Simulation summary

When neutral V_Mg in ordered Mg0.5Zn0.5O in Cm, #8 ((10-10)-oriented, in-plane biaxial strain of -2%, supercell size 32 atoms) is calculated with GGA-PBE, the average outward displacement of the defect's nearest neighbors is 0.216 Å and the displacement d_max of the most displaced host atom is 0.262 Å.

When neutral La_Ru in LaRu2As2 in I4/mmm, #139 (25 atoms/cell) is calculated with r²SCAN, the average outward displacement of the defect's nearest neighbors is 0.368 Å and the displacement d_max of the most displaced host atom is 0.369 Å.

We ran GGA-PBE on neutral Si_Pt in HfPtSi in Pnma, #62 (24 atoms/cell) and found that its average outward displacement of the defect's nearest neighbors is -0.015 Å and its displacement d_max of the most displaced host atom is 0.227 Å.

We ran rev-vdW-DF2 on neutral V_O (site 2 of 2) in NiPO3 in C2/m, #12 (30 atoms/cell) (remark: not the ground state) and found that its average outward displacement of the defect's nearest neighbors is 0.139 Å and its displacement d_max of the most displaced host atom is 1.334 Å.

When a neutral Sr vacancy in SrZrN2 in R-3m (28-atom cell) is calculated with DFT-LDA, the average outward displacement of the defect's nearest neighbors is 0.096 Å and the displacement d_max of the most displaced host atom is 0.107 Å.

We ran r²SCAN on neutral V_As (site 1 of 2) in ordered InAs0.4Sb0.6 in Cm, #8 (30 atoms/cell) and found that its average outward displacement of the defect's nearest neighbors is -0.308 Å and its displacement d_max of the most displaced host atom is 0.964 Å.

When neutral In_Ga (site 3 of 3) in ordered In0.5Ga0.375Al0.125N in P3m1, #156 (48 atoms/cell) is calculated with r²SCAN, the average outward displacement of the defect's nearest neighbors is 0.158 Å and the displacement d_max of the most displaced host atom is 0.160 Å.

When a neutral F vacancy in CaF2 in Fm-3m (24-atom cell) is calculated with GGA-PBEsol, the average outward displacement of the defect's nearest neighbors is 0.017 Å and the displacement d_max of the most displaced host atom is 0.019 Å.